Simulation summary

PBEsol gives Cu3Au-type TaIr3 (pressurized to 8 GPa) (remark: without LO-TO splitting) a highest zone-center phonon frequency of 189 cm-1.
r²SCAN+D4 gives Cs2LiAlCl6 [No. 225] (pressurized to 0.5 GPa) (remark: without LO-TO splitting) a highest zone-center phonon frequency of 336 cm-1.
TASK predicts that Rb2PdCl3Br [Amm2] (remark: doubtful) has a mean electron effective mass of 1.75 m_e.
MACE-MPA-0 (machine-learned potential) gives YGe3 [No. 63] a volume of 21.1 Å³/atom.